First-principles data

compound	symmetry	case	functional	result
ZrGeO4	P-4m2	-	GW (G0W0 from PBE)	calculated bandgap 2.28 eV
rutile-type ZrO2	P42/mnm	+0.5% biaxial strain in the (001) plane	PBEsol	ε_zz (z normal to the (001) plane) -0.321 %
ordered Ba0.5Sr0.5TiO3	Fm-3m	biaxial ε_∥ = +1.2%, (001) plane	PBE	electron effective mass m* 0.59 m_e
PtZrS2Se2	-	2D form, in-plane ε_xx = ε_yy = -0.75%	PBEsol	hole conductivity effective mass (directional harmonic mean) 0.687 m_e; elastic strain energy 1.304 meV atom⁻¹; mean normal membrane stress (tension positive) -0.666 N/m